hydrogen-passivated (2×1) reconstruction of the germanium (001) surface, outside the reaction site, reaction SiCl3* + H* → SiCl2* + HCl(g) (elimination from an adsorbed fragment; the group's Cl leaves with the other site's H, and its Si atom bonds to that site) at the two atoms of one dimer (Ge-SiCl3 and Ge-H), 2.56 nm² supercell / r²SCAN+rVV10 / d(Cl–H) at the TS (bond formed): 1.35 angstrom / d(Si–Ge) at the TS (bond formed): 3.27 angstrom / TS bond length of the Si–Cl bond that is cleaved: 3.35 angstrom / TS bond length of the Ge–H bond that is cleaved: 2.17 angstrom / lower bound on the size of the imaginary frequency along the reaction coordinate at the TS: 69 1/cm